Computed values

At the optB88-vdW//r2SCAN+rVV10 level, the reaction [C4H10O2Si]H* + MoO2Cl2 → [C4H10O2Si]MoO2Cl* + HCl at a full inhibitor layer of butyltrihydroxysilane (bound by Si(nBu)(OH)3 + H* → SiC4H11O2* + H2O; 2.8 per nm²) on a-SiO2 (4.1 OH/nm²) (1.45 nm² cell) (remark: not checked against measurements; one patch of a glass that a learned potential made; the slab has a lower form) shows a transition-state energy (relative to the separated reactants) of -0.34 eV, an activation barrier (from the adsorbed state) of 0.71 eV, a reaction energy (from the separated reactants to the adsorbed products) of -0.52 eV and a reaction energy (from the separated reactants to the separated products) of -0.22 eV.
According to rev-vdW-DF2//r2SCAN+rVV10, the reaction HfCl4 → HfCl3* + Cl* at a full inhibitor layer of CF3COOH (bound by CF3COOH → C2O2F3* + ½ H2; 6.3 per nm²), less one molecule per cell, on bare (0001) face of ruthenium (1.57 nm² cell) (remark: not checked against measurements; from a constrained structure, not a true saddle; includes a rearrangement of the surface; the inhibitors move aside, over an unknown barrier; the top may be a constrained point on the way into the layer) has a transition-state energy (relative to the separated reactants) of 0.85 eV and a shift of the transition-state energy by the inhibitor (inhibited less uninhibited surface, each at its best site) of 3.18 eV.